With r2SCAN meta-GGA, we obtain for Sn$_2$InLiSe$_6$(100) surface [Cc, No. 9] a surface formation energy of 0.28 J/m2.
Calculations on CoFeMg(101) surface [Imma, No. 74] with r2SCAN meta-GGA yield a surface formation energy of 1.73 J/m2.
With r2SCAN meta-GGA, we obtain for the (010) surface plane of Li$_2$FeSiO$_4$ (lithium iron orthosilicate) [Pmn2$_1$, No. 31] a surface formation energy of 0.53 J/m2.
With r2SCAN meta-GGA, we obtain for CuZr$_4$P(332) surface [P4/mcc, No. 124] a surface formation energy of 1.83 J/m2.
With r2SCAN meta-GGA, we obtain for the (113) surface of Pd6GaAl [P4/mmm] a surface formation energy of 1.43 J/m2.
Calculations on Al$_3$Cu$_{13}$(111) surface [Amm2, No. 38] with r2SCAN meta-GGA yield a surface formation energy of 1.46 J/m2.
Calculations on CrSr$_3$S$_5$(11$\bar{2}$2) surface [P6$_3$/mcm, No. 193] with r2SCAN meta-GGA yield a surface formation energy of 0.61 J/m2.
With r2SCAN+rVV10, we obtain for HgCs$_2$AsI$_6$(211) surface [Fm$\bar{3}$m, No. 225] (remark: perhaps lowered by a distortion) a surface formation energy of 0.19 J/m2.
With r2SCAN meta-GGA, we obtain for Bi$_3$BaK$_2$O$_9$(01$\bar{1}$1) surface [P$\bar{3}$m1, No. 164] a surface formation energy of 0.74 J/m2.
Calculations on the (010) surface plane of Ag$_2$TeO$_3$ (silver(I) tellurite) [P2$_1$/c, No. 14] with r2SCAN meta-GGA yield a surface formation energy of 0.38 J/m2.
Calculations on InGd$_3$O$_6$(21$\bar{3}$1) surface [R$\bar{3}$, No. 148] with r2SCAN meta-GGA yield a surface formation energy of 1.25 J/m2.
Calculations on the (001) surface of CaPd3Si2 [C2/m] with r2SCAN meta-GGA yield a surface formation energy of 1.37 J/m2.